Within HSE06, the Si_Hf–O_i complex in ferroelectric orthorhombic HfO2 (charge +1, spin 1/2, about C1 symmetry, nucleus: Hf with 8 O at 2.03 to 2.87 Å, 2.87 Å from the atom with the most spin) (remark: the electron may be partly the host's own) is found to have a net spin within the atom's Voronoi cell of 0.000 electrons and a d-orbital spin population in the atom's PAW sphere of -0.001 electrons.
Within r2SCAN+rVV10, the band of the Si-O stretch of O bonded to Mo and Si (mixed with the Mo-O stretch of O bonded to Mo and Si; one mode per cell) at the reacting site after the step O-MoCl3(OH)* + H2O → O-MoCl2(OH)2* + HCl (earlier: MoCl5 binds at O-H and loses Cl as HCl, then H2O replaces the grafted group's Cl with OH, releasing HCl) on α-cristobalite SiO2(101) surface with 4.9 single silanol groups per nm² (computational cell 1.6 nm² in area) (remark: not checked against measurements; the product may have lower forms) is found to have an infrared band strength per cell for out-of-plane polarisation of 410 km/mol.
Within r2SCAN + one-dimensional multiphonon theory with HSE06 coupling, the Hf_Ga–V_O complex in beta-Ga2O3 (space group C2/m, #12) (CN(Ga site) = 6 O at 2.00 Å on average, CN(O site) = 3 Ga at 1.87 Å on average, total moment 1 μ_B in the +2 charge state and 0 μ_B in the +1 charge state, using the metastable structure of the +2 charge state) (remark: one charge is never the lowest (negative U); the pair isn't bound at some charges; from an extrapolated curve; other routes probably dominate; such values missed their lab check badly, and real capture can be far faster) is found to have a direct NMP electron capture cross section, 300 K, charge state +2 of 1e-14 cm².
An O atom (bonded to 2 In and 2 Zn; 3.74 Å from the defect) at interstitial H (charge -1; as a hydroxyl; nearest metals Zn at 2.5 Å, Zn at 2.6 Å, In at 2.7 Å, In at 2.7 Å and In at 2.8 Å) in amorphous In-Zn oxide (In:Zn = 5:1) was studied in HSE06 on r2SCAN geometries (remark: such values missed their lab check; a learned potential made the glass; it may ionize in a larger cell; metals trap two of the electrons, and in HSE06 such forms are almost never as stable as charge +1), where its NQCC C_Q for ¹⁷O equals 1.41 MHz.